Compound & Symmetry & Theory & net spin moment [μ_B/atom] \\
\hline
Mn1 Nb7 S4 & P4mm, No. 99 & r2SCAN+rVV10 & 0.2 \\